Computed values

rev-vdW-DF2//r²SCAN+rVV10 predicts that the removal of one surface atom as SiF4(g) on α-quartz SiO2(0001) with an initial geminal silanol density of 9.7 OH nm⁻², following HF adsorption at 4.2 nm⁻² (1.44 nm^2 surface supercell) (remark: not checked against measurements; a rebuilt layer, which a real surface needn't reach; an upper bound) has an energy cost of removal at the easiest site found, with any ligands abstracted from the surface of 3.16 eV.